First-principles data

gaseous SiF2(NMe2), name: (dimethylamido)difluorosilicon / ωB97X-D3(BJ) / zero-point energy correction: 2.426 eV